| Formula | System | Theory | Remark | Nuclear quadrupole coupling constant C_Q of ¹⁷O [MHz] | η (EFG) |
|---|---|---|---|---|---|
| amorphous InGaZnO4 of low density (5.53 g/cm³) | O atom (bonded to 1 In, 1 Ga and 1 Zn at 1.84 to 2.07 Å), defect-free, quenched sample 8 | r2SCAN meta-GGA | such values missed their lab check; a learned potential made the glass | 5.34 | 0.61 |